Within GGA-PBEsol, a neutral phosphorus vacancy in a sheet of AuPS2 (calculated in a cell of 32 atoms) is found to have a total spin moment per cell of 1 μB and a largest single-site spin moment (m_max) of 0.178 μB.
Within HSE, a neutral Pd vacancy (next to 8 Cu) in Pd3NiCu2 (P4/mmm) (24-atom cell) is found to have a total spin moment per cell of 6.114 μB and a largest single-site spin moment (m_max) of 1.394 μB.